Computed values

- modified spinel magnesium orthosilicate, at 20 GPa: DFT (r2SCAN) median energy of the optical transitions 14.43 eV
- LiNbO3-type zinc metagermanate, -1.6% biaxial strain in the (11-20) plane: DFT-PBEsol median energy of the optical transitions 9.140 eV, energy relative to the unstrained cell 6.233 meV/atom, mean in-plane stress, positive in tension -6.425 GPa
- InS (space group Pnnm): HSE06+BSE median energy of the optical transitions 4.035 eV
- ScBiO4 (space group Cmmm, no. 65), -0.5% biaxial strain in the (010) plane: DFT (r2SCAN) median energy of the optical transitions 6.731 eV, energy relative to the unstrained cell 1.090 meV/atom, mean in-plane stress, positive in tension -2.367 GPa
- B3 magnesium telluride, -1.5% uniaxial strain along [111]: TASK median energy of the optical transitions 7.179 eV
- potassium hexafluorotantalate (space group R-3m, no. 166): DFT-PBEsol median energy of the optical transitions 11.99 eV
- YGeTaO6 (space group P312, no. 149), -2% biaxial strain in the (0001) plane: DFT-PBEsol median energy of the optical transitions 8.672 eV, energy relative to the unstrained cell 11.07 meV/atom, mean in-plane stress, positive in tension -7.122 GPa
- Ti2PtNiSi2 (space group R3m, no. 160), +1.2% uniaxial strain along [11-20]: DFT (r2SCAN) median energy of the optical transitions 2.957 eV, energy relative to the unstrained cell 1.453 meV/atom, uniaxial stress, positive in tension 2.670 GPa
- HF3 (space group P21/m): r2SCAN+D3(BJ) (remark: doubtful: it relaxed to a cell whose proportions differ from the given one's by over 8%) median energy of the optical transitions 11.37 eV
- NaCaP (space group F-43m, no. 216): MS2 median energy of the optical transitions 4.606 eV
- Mg2PbO4 (space group C2/m, no. 12): DFT-PBEsol median energy of the optical transitions 6.496 eV
- CaTiNb2O8 (space group I-4m2, no. 119), on the lattice of CaZrNb2O8: DFT (r2SCAN) median energy of the optical transitions 6.363 eV
- La3Cu3Sb4 (space group I-43d, no. 220), at 2 GPa: DFT-PBEsol median energy of the optical transitions 2.112 eV
- TlHgF3 (space group Pm-3m, no. 221): WC median energy of the optical transitions 6.759 eV
- SrAg2SnS3Se (space group P2_1, no. 4): DFT-PBEsol median energy of the optical transitions 4.149 eV, energy relative to the P1 order -1.016 meV/atom
- octahydridosilsesquioxane (Si2O3H2): G0W0+BSE median energy of the optical transitions 11.56 eV
- K2NiF4-type calcium orthogermanate: DFT-PBEsol median energy of the optical transitions 8.895 eV
- Cs2AgRhF6 (space group Fm-3m): DFT-PBEsol median energy of the optical transitions 7.676 eV, Poisson's ratio (Hill average) 0.362, longitudinal speed of sound in a polycrystal 3.595 km/s, transverse speed of sound in a polycrystal 1.673 km/s, elastic Debye temperature 218.2 K
- SrVSbO6 (space group P-1, no. 2), P-1 order with 67% unlike pairs: r2SCAN0 median energy of the optical transitions 9.212 eV
- MgAg2F8 (space group I422, no. 97), on the lattice of MgCu2F8: DFT-PBEsol median energy of the optical transitions 3.966 eV
- Cd2Pb2Se3Te (space group P3m1), on the lattice of Cd2Hg2Se3Te: DFT (r2SCAN) median energy of the optical transitions 4.520 eV
- ordered GaSb0.6As0.4 (space group C2, no. 5): DFT-PBEsol median energy of the optical transitions 2.716 eV
- zircon-type scandium vanadate: MS-PBEl median energy of the optical transitions 6.893 eV
- Mg2Cd2SeTe3 (space group Amm2, no. 38): SOGGA median energy of the optical transitions 4.588 eV
- CdNb2O6 (space group C2/m), -1.2% biaxial strain in the (001) plane: DFT-PBEsol median energy of the optical transitions 7.196 eV, energy relative to the unstrained cell 2.783 meV/atom, mean in-plane stress, positive in tension -2.690 GPa
- B3 magnesium selenide, -1.5% biaxial strain in the (001) plane: mTASK median energy of the optical transitions 9.378 eV
- InGa4AlN6 (space group P3), -0.5% uniaxial strain along [0001]: DFT (r2SCAN) median energy of the optical transitions 7.957 eV, energy relative to the unstrained cell 0.346 meV/atom, uniaxial stress, positive in tension -1.634 GPa
- InGaAl8As4Sb6 (space group Pm, no. 6): OFR2 median energy of the optical transitions 3.774 eV
- Fr2TeCl6 (space group Fm-3m, no. 225), +0.8% biaxial strain in the (110) plane: DFT (r2SCAN) median energy of the optical transitions 7.275 eV, energy relative to the unstrained cell 0.089 meV/atom, mean in-plane stress, positive in tension 0.172 GPa
- Rb2Au6SnSi (space group R3m): TASK median energy of the optical transitions 1.709 eV
- Cu2SiSe3 (space group Cc, no. 9), +4.5% biaxial strain in the (100) plane, other dimensions held: DFT-PBEsol median energy of the optical transitions 2.071 eV, energy relative to the unstrained cell 39.99 meV/atom, mean in-plane stress, positive in tension 6.365 GPa
- thoreaulite (SnTa2O6): DFT-PBEsol median energy of the optical transitions 5.855 eV